Relaxed structures from a DFT study of Nb on Zr's site in free-standing monolayer 1T-ZrSe2

They can include metastable forms and reference structures, such as a clean host or a free molecule. Learned potentials proposed many of the starting structures, and made any amorphous part.

A slab (NbSe72Zr35, charge -1, net moment 2 μB), relaxed in rev-vdW-DF2:
108
Lattice="22.6628 0 0 -11.3314 19.6266 0 0 0 19" pbc="T T F"
Se 1.822 1.054 7.915
Se 5.639 1.085 7.927
Se 9.433 1.085 7.919
Se 13.225 1.086 7.913
Se 17.02 1.082 7.899
Se 20.829 1.058 7.895
Se 0.009 4.344 7.897
Se 3.76 4.345 7.915
Se 18.905 4.346 7.899
Se 7.542 4.358 7.918
Se 11.331 4.359 7.913
Se 15.119 4.356 7.906
Se -1.883 7.627 7.913
Se 1.887 7.626 7.917
Se 5.662 7.627 7.919
Se 9.442 7.633 7.921
Se 13.221 7.634 7.913
Se 17.003 7.63 7.914
Se -3.777 10.908 7.922
Se -0.006 10.904 7.92
Se 3.778 10.903 7.917
Se 7.557 10.91 7.919
Se 11.328 10.917 7.919
Se 15.108 10.915 7.92
Se -5.675 14.189 7.927
Se -1.898 14.18 7.927
Se 1.886 14.18 7.92
Se 5.671 14.179 7.918
Se 9.448 14.198 7.916
Se 13.211 14.201 7.927
Se -3.794 17.447 7.927
Se -0.004 17.443 7.921
Se 3.785 17.444 7.913
Se 7.573 17.446 7.898
Se -7.582 17.462 7.92
Se 11.328 17.521 7.916
Nb 0 0 9.5
Zr 3.711 0.006 9.517
Zr 11.332 0 9.5
Zr 15.141 0.004 9.491
Zr -1.849 3.219 9.482
Zr 17.035 3.248 9.478
Zr 1.878 3.254 9.498
Zr 5.654 3.252 9.501
Zr 9.444 3.258 9.491
Zr 13.237 3.261 9.485
Zr -0.009 6.524 9.497
Zr 3.772 6.532 9.498
Zr 7.555 6.532 9.502
Zr 11.339 6.537 9.496
Zr 15.125 6.53 9.485
Zr 18.898 6.512 9.491
Zr -5.665 9.813 9.5
Zr -1.9 9.809 9.508
Zr 1.881 9.811 9.494
Zr 5.666 9.813 9.498
Zr 9.451 9.816 9.503
Zr 13.232 9.817 9.491
Zr -7.566 13.114 9.508
Zr -3.794 13.096 9.514
Zr -0.008 13.089 9.502
Zr 3.776 13.094 9.495
Zr 7.56 13.094 9.499
Zr 11.341 13.103 9.501
Zr -5.702 16.378 9.521
Zr -1.905 16.365 9.514
Zr 1.888 16.368 9.508
Zr 5.678 16.374 9.497
Zr 9.453 16.373 9.5
Zr 13.182 16.408 9.517
Zr -3.809 19.623 9.508
Zr 7.621 19.619 9.482
Se 0.004 2.106 11.084
Se 3.758 2.181 11.101
Se 7.547 2.183 11.086
Se 11.335 2.183 11.077
Se 15.126 2.18 11.073
Se 18.914 2.165 11.079
Se -1.879 5.426 11.072
Se 1.884 5.428 11.082
Se 5.661 5.447 11.08
Se 9.445 5.447 11.078
Se 13.229 5.446 11.072
Se 17.007 5.437 11.072
Se -3.776 8.712 11.079
Se 0.004 8.71 11.079
Se 3.775 8.716 11.078
Se 7.553 8.724 11.08
Se 11.337 8.723 11.078
Se 15.108 8.718 11.077
Se -5.671 11.996 11.086
Se -1.889 11.992 11.086
Se 1.89 11.993 11.076
Se 5.67 11.999 11.078
Se 9.445 12 11.08
Se 13.214 11.999 11.086
Se -7.573 15.28 11.1
Se -3.787 15.271 11.093
Se 0.001 15.266 11.086
Se 3.79 15.267 11.08
Se 7.572 15.28 11.083
Se 11.323 15.282 11.102
Se -5.688 18.545 11.1
Se -1.893 18.54 11.086
Se 1.899 18.541 11.08
Se 5.693 18.541 11.072
Se -9.497 18.568 11.105
Se 9.509 18.571 11.084
